Simulation summary

crystal	space group	case	functional	remark	result
bare W(110)	-	C atom (bonded to H, 2 C and Co; one of 5 alike) of intact adsorbed CoCp(CO)2, coverage 0.88 per nm²	r2SCAN on r2SCAN+rVV10 geometries	at best metastable, as a reacted form is lower	ground-state Bader charge of C -0.14 e; Bader charge of C with the core hole (hole charge included) -1.25 e; extra electrons in the adsorbate's Bader volumes with the core hole relative to the ground state (overestimate of charge transfer) 0.76; CLS_max − CLS_min for C 1s over like atoms (initial state) 0.20 eV
(-111) surface of monoclinic HfO2, originally clean, then Br-substituted (O replaced by 2 Br, 3.1 per nm²)	-	recoil ejection of Hf from the surface, kick along the outward normal to Hf, 5 Hf-O and 2 Hf-Br bonds to the surface, 2.43 Å below the highest atom, 1.31 nm² cell at 0 K, one trajectory at 18.24 eV recoil	r2SCAN molecular dynamics	may be off, as the trajectory didn't conserve energy well	polar ejection angle θ of HfBr2O at the moment of escape 15 deg; in-plane centre-of-mass kinetic energy of the HfBr2O group as it comes free 0.13 eV; E_kin (rot. + vib.) of the outgoing HfBr2O as it escapes the surface 1.81 eV; substrate kinetic energy as HfBr2O escapes from the surface 1.92 eV; maximum substrate atom displacement at the moment of HfBr2O escape 0.75 Å
reaction TiI* → Ti* + I* on Al-terminated γ-TiAl(110) precovered with 17.5 Al per nm²	-	1.37 nm² of surface per periodic cell	harmonic transition-state theory on rev-vdW-DF2	this method missed its lab check on clean surfaces' barriers	decadic logarithm of the forward rate coefficient in s⁻¹ at 200 °C 2.4; decadic logarithm of the forward rate coefficient in s⁻¹ at 300 °C 4.1; decadic logarithm of the forward rate coefficient in s⁻¹ at 400 °C 5.3; log10 of the reverse rate constant in s⁻¹ at 300 °C, per site at unit coverages 9.8
β-Si3N4 (0001) surface with NH2 and NH densities of 6.0 and 6.0 nm⁻², respectively	-	reaction N-H* + Cu(dmap)2 → N-Cu(dmap)* + Hdmap (first ligand exchange; dmap = 1-dimethylamino-2-propoxo), cell cross-section 1.50 nm² parallel to the surface	r2SCAN+rVV10	not checked against measurements	pre-reaction adsorption energy, negative when bound -0.93 eV; reaction energy after desorption of the gaseous product, relative to the separated reactants 0.56 eV; energy of the separated products relative to the separated reactants, at the best site found 0.07 eV; ΔE_rxn from the separated reactants to the adsorbed products, prior to desorption -0.02 eV; energy needed to release the adsorbed product into the gas phase 0.57 eV
reaction Ru(CH2CHCHCH2)(PhEt)* → Ru(CH2CHCHCH2)* + PhEt* on Ru(0001) precovered with 5.0 O per nm²	-	1.59 nm² cell, PhEt: ethylbenzene	optB88-vdW//rev-vdW-DF2	the same calculation in rev-vdW-DF2 missed its lab check on clean surfaces' barriers	transition-state level on the energy profile, with the gas-phase reactant as zero -2.40 eV; ΔΔE_TS (covered − clean, each vs. gas phase) 0.74 eV
HF-induced Si–Si bond scission in the silicon model cluster SiF3–SiH(SiH3)2 in the aqueous phase	-	microsolvated by 3 extra waters, 1 mol/L etchant, associative route	LC-ωPBE-D3(BJ)/SMD//B3LYP-D4	this method missed its lab check	Gibbs free energy of association of the separated reactants into the reactant complex at 25 °C 23.1 kJ mol⁻¹; Gibbs energy of activation for TS1 measured from the separated reactants (Si-F formation and H transfer, 25 °C) 31.7 kJ mol⁻¹; Gibbs energy change from the separated reactants to the first intermediate (adduct) at 25 °C 1.5 kJ mol⁻¹; G(TS2) − G(separated reactants) for the Si–Si bond-breaking step at 25 °C 103.6 kJ mol⁻¹; G(INT2) − G(separated reactants) at 25 °C (bond broken, new group on the center) 96.0 kJ mol⁻¹; Gibbs free energy of the product complex relative to the separated reactants at 25 °C -78.2 kJ mol⁻¹
isolated Ti adatom on strained Cu(110) (in-plane ε_xx = ε_yy = −3%)	-	-	r2SCAN+rVV10	the adatom is metastable, as it's lower once it enters or rearranges the surface	shortest distance to an Cu atom at the most stable adsorption site 2.52 Å; vertical distance above the outermost atom of the clean surface, at the minimum-energy site 1.32 Å; Bader charge in the most favourable adsorption site 1.05 e; magnitude of the Hirshfeld atomic spin population N↑ − N↓ of the adatom at the minimum-energy site 1.56 Bohr magnetons
interfacial Bi at coincident Cu(111)/w-AlN(0001) (Al-terminated)	-	most open Cu site, solute density 1/0.72 nm⁻², coincidence cell 13:9, twist 13.9°, ε(AlN) = -2.2%, -2.2%	r2SCAN meta-GGA	not checked against measurements; an idealized interface, with no sites tried inside the AlN	solute segregation energy, referenced to a substitutional site in bulk Cu (negative values favour segregation) -0.59 eV
In3AlAs4	P-43m	interstitial Li, an ordered alloy	r2SCAN+rVV10 with HSE06 band edges	a lower state may be missing	highest stable defect charge state 1 e; lowest thermodynamically stable charge state 0.00 e
amorphous In-Ga-Zn oxide (In:Ga:Zn = 1:1:2)	-	O atom (bonded to 1 In, 1 Ga and 2 Zn; 3.29 Å from the defect) at an O vacancy (charge +2; the missing O was bonded to 4 Zn; nearest metals Zn at 1.9 Å, Zn at 2.2 Å, Zn at 2.4 Å, Zn at 2.7 Å and Zn at 2.9 Å)	HSE06 on r2SCAN geometries	such values missed their lab check; a learned potential made the glass	C_Q (e²qQ/h) of ¹⁷O 2.59 MHz
theta-Al2O3	-	fluorine-on-oxygen substitution adjacent to a hydrogen interstitial, charge -1, spin 1/2, on the O site with 3 Al at a mean 1.83 Å, about C1 symmetry, nucleus: O with 4 Al at 1.80 to 1.97 Å, 1.8 Å from the atom with the most spin	r2SCAN on HSE06 geometries	this charge is never the stable one	quadrupolar coupling constant χ of oxygen-17 0.37 MHz; local spin population from Voronoi analysis 0.054 electrons
oxygen-vacancy–sulfur complex near the interface of a-Al2O3-capped β-Ga2O3(-201)	-	in the amorphous Al2O3, 1.1 Å away from interface 1	HISS	one site in one model; a lower structure may be missing; includes a wider rearrangement of the stack; not checked against measurements	S binding energy at fixed charge state q = +2 (free-atom reference, positive = bound) 2.23 eV
anatase TiO2	I41/amd	Co on Ti's site, net spin 4 μB at charge -1 and 3 μB at charge -2	HISS	the host also self-traps holes; such values missed their lab check	PL FWHM (0 K, hole capture, initial charge -2) 0.59 eV
amorphous phase of In-Ga-Zn-O with 5:1:6 cation stoichiometry	-	Zn atom (bonded to 4 O; 3.32 Å from the defect) at an O vacancy (charge 0; the missing O was bonded to 2 In and 2 Zn; nearest metals In at 1.6 Å, In at 1.9 Å, Zn at 2.3 Å, Zn at 2.7 Å and Zn at 2.9 Å)	r2SCAN meta-GGA	such values missed their lab check; a learned potential made the glass	⁶⁷Zn quadrupole coupling constant (C_Q) -18.8 MHz; asymmetry parameter η of the electric field gradient tensor 0.85
(001)-oriented polar orthorhombic Hf0.5Zr0.5O2 (space group Pca2_1) between short-circuited (110)-oriented molybdenum electrodes	-	8 cation planes thick, ordered alloy, bcc Mo strained to fit the film, abrupt single-domain model, polarization counted from cubic fluorite, with Mo in place of all the outermost cations and 1 O added for each outermost cation at its top interface, at the top electrode	RPBE on r2SCAN+rVV10 geometries	the same calculation in r2SCAN+rVV10 missed its lab check; sensitive to spin; includes any change in the interface's bonding	change in electron Schottky barrier height on polarization reversal (P away from minus toward the electrode) 0.33 eV
H-covered 3C-SiC(001)-2×1	-	reaction SiH4(g) + H* → SiH3* + H2(g) (exchange with a surface group; the molecule's Si atom gives one of its own H atoms to the leaving group, and takes the surface's) at a surface Si atom, 1.52 nm² cell	rev-vdW-DF2//r2SCAN+rVV10	not checked against measurements	ΔE‡ (from the adsorbed state) 2.24 eV; E_TS relative to separated reactants 2.07 eV; reverse barrier from the adsorbed products 2.03 eV; effective energy barrier including the desorption step (largest climb from any state to any later state) 2.24 eV